Calculated properties

orthorhombic CdZn2SeTe2 (#21), neutral vacancy on the selenium sublattice, 24-site supercell, all Δμ = 0 relative to the elemental phases by GGA-PBEsol -> E_form 3.24 eV